AgGaxRh1−xO2 (x = 0.733) in R-3m, random substitutional alloy
functional: r²SCAN
enthalpy of formation: -1.24 eV atom⁻¹

V2O11Se2 in C2/c, point defect O_i, in equilibrium with the phases into which the crystal would decompose
functional: r2SCAN with HSE06 band edges
remark: further charges may be stable
midgap formation energy: 1.02 eV